{"compound": "Ga2SeTe2", "space_group": "Cc", "system": "(010) surface, 10.5 Å film", "method": "HISS", "remark": "doubtful: it includes the strain energy of another functional's geometry", "surface energy [J/m2]": 0.50}
{"compound": "As1 Rh1 Zr1", "space_group": "No. 189", "system": "(10-10) face, 22.9 Å slab", "method": "DFT (r2SCAN)", "remark": "doubtful: the cell's symmetry or starting geometry may have kept it from a lower structure", "surface energy [J/m2]": 1.99}
{"compound": "Ge1 Hf1 Ti1", "space_group": "No. 139", "system": "(001) face, 14.7 Å slab", "method": "DFT (r2SCAN)", "surface energy [J/m2]": 1.86}
{"compound": "Mn2 Te3", "space_group": "No. 193", "system": "(10-11) face, 8.1 Å slab", "method": "DFT (PBEsol)", "surface energy [J/m2]": 0.49}
{"compound": "Nb2 Pd1 Si2", "space_group": "No. 127", "system": "(101) face, 12.7 Å slab", "method": "HISS", "remark": "doubtful: it includes the strain energy of another functional's geometry", "surface energy [J/m2]": 2.54}
{"compound": "YbZnSn", "space_group": "P63mc", "system": "(10-10) surface, 4.0 Å film", "method": "MACE-MPA-0 (machine-learned potential)", "surface energy [J/m2]": 0.97}
{"compound": "Nb1 Pt3", "space_group": "No. 59", "system": "(100) face, 4.6 Å slab", "method": "MS-B86bl", "remark": "doubtful: it includes the strain energy of another functional's geometry", "surface energy [J/m2]": 1.97}
{"compound": "As1 Ti2", "space_group": "No. 62", "system": "(001) face, 12.2 Å slab", "method": "PET-MAD-S 1.6 (machine-learned potential)", "surface energy [J/m2]": 1.96}
{"compound": "Al4 As3 P1", "space_group": "No. 156", "system": "(11-20) face, 4.0 Å slab", "method": "r²SCAN+rVV10", "surface energy [J/m2]": 0.80}
{"compound": "Co2 Hf3 Zn3", "space_group": "No. 189", "system": "(10-10) face, 5.8 Å slab", "method": "DFT (PBEsol)", "surface energy [J/m2]": 2.38}
{"compound": "Al1 Fe1 Ru1 Ti1", "space_group": "No. 216", "system": "(110) face, 4.2 Å slab", "method": "BEEF-vdW", "remark": "doubtful: it includes the strain energy of another functional's geometry", "surface energy [J/m2]": 2.29}
{"compound": "Ba1 P2 Zr1", "space_group": "No. 166", "system": "(11-20) face, 9.8 Å slab", "method": "hybrid DFT (HSE06)", "remark": "doubtful: it includes the strain energy of another functional's geometry", "surface energy [J/m2]": 0.87}
{"compound": "Ti2NiAl", "space_group": "I4/mmm", "system": "(100) surface, 10.3 Å film", "method": "HSEsol", "remark": "doubtful: it includes the strain energy of another functional's geometry", "surface energy [J/m2]": 2.06}
{"compound": "Ga1 O2 Pd1", "space_group": "No. 166", "system": "(11-20) face, 8.8 Å slab", "method": "DFT-LDA", "remark": "doubtful: it includes the strain energy of another functional's geometry", "surface energy [J/m2]": 1.55}
{"compound": "Ru1 Sc2 Zn2", "space_group": "No. 139", "system": "(110) face, 4.5 Å slab", "method": "hybrid DFT (HSE06)", "remark": "doubtful: it includes the strain energy of another functional's geometry", "surface energy [J/m2]": 1.42}
{"compound": "C3 Si2 Ti1", "space_group": "No. 44", "system": "(100) face, 9.4 Å slab", "method": "BLYP", "remark": "doubtful: it includes the strain energy of another functional's geometry", "surface energy [J/m2]": 1.96}